RPBE//rev-vdW-DF2 gives the reaction Al(Me-amd)I2* → Al(Me-amd)I* + I* on Al-terminated NiAl(100) (Me-amd: N,N'-dimethylacetamidinate) (remark: this method puts whole depositions too far uphill; a bond is so stretched that an adsorbate may be little more than its pieces) a reaction energy at infinite separation of the adsorbed species of -0.62 eV. HISS gives Ta on Ga's site in zinc-blende GaAs (F-43m) (net spin 1 μB at charge +1 and 2 μB at charge 0) (remark: such values missed their lab check) a PL band width W(0 K) for electron capture by the +1 state of 0.12 eV and a PL band width W(0 K) for hole capture by the 0 state of 0.12 eV. r2SCAN on r2SCAN+rVV10 geometries gives 2H-WSe$_{2}$:P (P63/mmc, [P] = 6.7×10²⁰ cm⁻³, 2.08% of Se sites) (periodically doped layered bulk, dopants neutral, r2SCAN+rVV10 cell kept as before doping) (remark: the same calculation in HSE06 missed its lab check) a SOC correction to m*$_{opt}$ for the undoped host with rigid bands filled to the same hole density of -11 %. r2SCAN+rVV10 predicts that the reaction Si-N + HBr → Si-Br + H-N of one molecule with one Si-N bond in amorphous Si4O5N2 (at one 1.75 Å bond picked for a low product, with the attacked Si bonded to 2 O and 2 N, and the leaving N to 3 Si at angles of 88° and 137° to the bond, at the transition state) (remark: a learned potential made the glass) has a q$_{Bader}$(attacked Si) of 3.17 e, a q$_{Bader}$(leaving N) of -2.16 e, a net atomic charge of the molecule's Br from Bader analysis of -0.54 e and a Bader charge of the transferred hydrogen of 0.38 e. transition-state theory on HSE06-D3(BJ)//r2SCAN+rVV10 predicts that the reaction Ge-O-H* + InMe3 → Ge-O-InMe2* + CH4 (next cycle's ligand exchange; following O-H* + GeCl4 → O-GeCl3* + HCl and then O-GeCl3* + H2O → O-GeCl2(OH)* + HCl and then O-GeCl2(OH)* + H2O → O-GeCl(OH)2* + HCl and then O-GeCl(OH)2* + H2O → O-Ge(OH)3* + HCl; the grafted Ge is bonded to one O of the surface) on OH-terminated α-cristobalite SiO$_{2}$(101) with 4.9 OH nm⁻² as single silanols (1.63 nm² surface cell) (remark: r2SCAN+rVV10 missed its lab check on barriers) has a log10(k$_{f}$/s⁻¹) at 300 °C starting from the adsorbed pre-reaction complex of 7.3 and a log10(k$_{f}$/s⁻¹) at 400 °C starting from the adsorbed pre-reaction complex of 8.1. PBEsol on HSE06 geometries gives a Mn substitutional on La (Mn$_{\mathrm{La}}$) in hexagonal La$_{2}$O$_{3}$ (charge -1, spin 5/2, about C3v symmetry, nucleus: La with 7 O at 2.33 to 2.79 Å, 3.42 Å from the atom with the most spin, mean of 3 alike) (remark: hardly checked against measurements for such a metal; the isotropic part lacks core polarization) an A$_{iso}$(¹³⁹La) of 2.83 MHz and an anisotropic HF constant b of ¹³⁹La (defined by A∥ = a + 2b) of 0.28 MHz. DFT (r2SCAN) predicts that polar orthorhombic (Pca21) ZrO2 with La on 6.25% of the cation sites and Ta on 6.25% of the cation sites ((001) film at +2% biaxial strain, one quasi-random Zr28La2Ta2O64 cell, uniform polarization reversal through the tetragonal structure) (remark: not checked against measurements; probably an upper bound; the tetragonal structure is distorted) has an energy barrier to polarisation reversal, ΔE$_{b}$ of 4.4 meV per formula unit. r2SCAN-D4/SMD//B3LYP-D4 with no outer waters predicts that the aqueous conversion of [CeF2(OH)(H2O)5]⁺ (dodecahedral, singlet) to [CeF2(OH)(H2O)4]⁺ (capped trigonal prismatic, singlet) (equation balanced using liquid H2O) (remark: not checked against measurements) has a standard Gibbs free energy change at 25 °C of 0.6 kJ/mol.